Calculated properties

formula, symmetry, case, method, remark, result
self-trapped holes (a peroxide at charge +2) in amorphous Ga-Zn oxide (Ga:Zn = 5:1), -, "on atoms within a few Å of an O site at the top of the valence band, originally bonded to Ga at 1.83 Å, Ga at 1.84 Å, Zn at 2.01 Å, Fermi level at the conduction band minimum, against the perfect film", DFT-r2SCAN, "a learned potential made the glass; not checked against measurements, and a related check on crystals missed; a single hole may be bound too weakly; one site in one model; a lower form of another sort isn't counted; the holes would rather be in the valence band", "defect formation energy, q = +1 2.70 eV"
sublimation 1/2 Ga2(C2H7N2)2(Me)4(s) → GaC4H13N2(g) (C2H7N2 has SMILES CN(C)[NH-]), -, "molecular solid, P-1, 1 f.u. per primitive cell", rev-vdW-DF2, this method missed its lab check on differences between like compounds; this functional's sublimation energies depend on the pseudopotentials, sublimation energy at 0 K without ZPE 134.4 kJ mol⁻¹; heat of sublimation at 298 K 126.7 kJ mol⁻¹
gaseous ZnEtBr, -, name: bromo(ethyl)zinc, binary-encounter-Bethe (BEB) theory on Hartree-Fock orbitals with an ωB97M-V threshold, not checked against measurements, Maxwell-averaged electron ionisation rate coefficient ⟨σv⟩ at Te = 2 eV 3.3e-16 m³/s; Maxwell-averaged electron ionisation rate coefficient ⟨σv⟩ at Te = 3 eV 2.8e-15 m³/s; Maxwell-averaged electron ionisation rate coefficient ⟨σv⟩ at Te = 5 eV 1.8e-14 m³/s; Maxwell-averaged electron ionisation rate coefficient ⟨σv⟩ at Te = 10 eV 8.9e-14 m³/s
a-HfO2 (6.7 OH/nm²), -, "reaction O-H* + ZrCp(NMe2)3 → O-Zr(C5H5)(NMe2)2* + HNMe2 (ZrCp(NMe2)3 = (cyclopentadienyl)tris(dimethylamido)zirconium), supercell area of 1.19 nm²", rev-vdW-DF2//r²SCAN+rVV10, not checked against measurements; one patch of a glass that a learned potential made, "ΔE, separated reactants → adsorbed products -1.32 eV; ΔEr for non-interacting reactants going to non-interacting products -0.89 eV; energy of the separated products relative to the separated reactants, with surface annealing -1.01 eV; desorption energy E_des of the gas-phase product 0.43 eV"
the aqueous cleavage of the Si-Cl bond of SiH2(SiH3)-Cl (a cluster model of silicon after a halogen's etch) by water (helped by HF), -, "3 further explicit waters, etchant at 1 mol/L, an alternative to the lowest path found, direct path with no adduct", PBE0-D3(BJ)/SMD//B3LYP-D4, this method missed its lab check, activation free energy at 25 °C (largest rise from the reactants or any earlier minimum) 46.0 kJ mol⁻¹
Cu (copper), Fm-3m, Os on Cu's site at the top of the slip by 1/6[11-2] on (111), DFT-r2SCAN, not checked against measurements, "E_seg at the site nearest the fault plane, negative for binding 0.029 eV; ΔE_seg (most favorable site near the fault, negative = segregation favored) -0.011 eV; change in fault energy per 1% of sites, estimated for a dilute random solid solution 2.0 mJ/m²"
alpha-quartz silicon(IV) oxide, P3221, "vacancy on the silicon sublattice, charge -1, spin 1/2, about C1 symmetry, nucleus: O with 1 O at 1.44 Å and 1 Si at 1.74 Å, part of the defect, 2.92 Å from the atom with the most spin", DD-PBE0 on HSE06 geometries, this charge is never the stable one, "¹⁷O isotropic hyperfine coupling constant -0.51 MHz; axial component of the ¹⁷O hyperfine tensor, (A∥ − A_iso)/2 -0.75 MHz; quadrupolar coupling constant χ of oxygen-17 -20.8 MHz; Voronoi spin population of the atom 0.000 electrons"
gas-phase EI fragmentation pathway Ir(PF3)4 + e⁻ → [Ir(PF3)3]⁺ + PF3 + 2e⁻, -, -, B2GP-PLYP-D3(BJ)//ωB97X-D3(BJ), not checked against measurements, thermodynamic threshold energy at 0 K 9.36 eV
"hcp Ru asymmetric GB, 33°, (-1 -4 5 14)/(-1 -5 6 13)", -, -, LAK + Landauer transport, the same calculation in r2SCAN missed its lab check, resistance-area product 0.689 fΩ m²; mean probability of electron backscattering into the (-1 -4 5 14) grain for incidence from that grain 54.7 %; mean probability of electron backscattering into the (-1 -5 6 13) grain for incidence from that grain 55.1 %; G/A (Landauer) 0.7961 ×10¹⁵ S/m²
gas-phase dissociative ionization e⁻ + Zn(CH2SiMe3)Cl → Zn(CH2SiMe3) + Cl⁺ + 2 e⁻, -, -, PBE0-D3(BJ)//ωB97X-D3(BJ), not checked against measurements, thermodynamic threshold energy at 0 K 17.58 eV
gaseous Sn(dmamp)⁻, -, "triplet, rearranged, anion of: (1-dimethylamino-2-methyl-2-propoxo)tin", ωB97X-D3(BJ), -, ZPE 5.404 eV
Si(100)-(2×1):H with one H per dimer atom, -, "tricarbonyl(1,3-cyclohexadiene)ruthenium adsorbed, supercell area of 1.18 nm²", transition-state theory on ωB97M-V//r²SCAN+rVV10, not checked against measurements, decadic logarithm of the molecular desorption rate constant in s⁻¹ at 150 °C 12.0